At the r2SCAN level, MgTaRh2 (space group #139) shows a density of states within about 0.2 eV of the Fermi level of 0.344 states/eV per atom and a mean Fermi velocity of 5.689 10⁵ m/s.
At the PBEsol level, Ti2CrCN2 (space group #71) shows an energy of formation of -1.2 eV per atom.
According to HSE06, the (100) surface of BaAl2S4 (space group P4/nbm) (3.8 Å film) has an electron affinity of 2.5 eV.
At the SCAN+rVV10 level, a neutral phosphorus vacancy defect (v_P) (site 3 of 4) in Ga5AlP6 (space group #25) (24 atoms per supercell) (remark: doubtful: the moment doesn't fit the electron count, so bands are partly filled on this k-mesh) shows a net spin moment of the cell of 0.889 μB and a largest spin moment on one atom of 0.125 μB.
At the r2SCAN level, lithium incorporated on the palladium sublattice (Li_Pd) in CaPd4Sn2 (space group #140) (1 of 16 replaced) shows a lattice constant a of 8.022 Å, a lattice constant c of 8.508 Å, a mean distance from the doped site to its 11 nearest neighbours of 2.866 Å and a change in volume per atom of -0.143 %.
At the r²SCAN+D3(BJ) level, silicon incorporated on the aluminum sublattice (Si_Al) (next to 4 As) in Al3As2Sb (space group #31) (1 of 12 replaced) (remark: doubtful) shows a substitution energy of 2.1 eV.
According to MS2, a neutral rhodium vacancy defect (v_Rh) in Mg2Rh2Si (space group #127) (40-atom supercell, elemental reference states) (remark: doubtful: it includes the strain energy of another functional's geometry) has a defect formation energy of 2.0 eV.
At the r²SCAN+rVV10 level, a sheet of CuBiSeTe (space group R-3m) (1 layer) (remark: doubtful: it includes the strain energy of another functional's geometry) shows an energy of formation of -0.2 eV per atom.
According to mBEEF, Ta3B4 (space group #71) has a density of states within about 0.4 eV of the Fermi level of 0.267 states/eV per atom.
According to r2SCAN, Ta4VB6 (space group #10) has a volume of 10 Å³ per atom.
At the PBEsol level, lithium incorporated on the calcium sublattice (Li_Ca) in CaCu2O3 (space group #59) (1 of 8 replaced) shows a substitution energy of 2.8 eV.
According to r²SCANh, a neutral oxygen vacancy defect (v_O) (next to 2 Hf and 1 Ti) in TiHf2NbO8 (space group #65) (24 atoms per supercell) has a computed widest gap near the Fermi level of 2.387 eV, a computed gap between filled and empty levels of 0.977 eV, a net spin moment of the cell of 2 μB and a largest spin moment on one atom of 0.775 μB.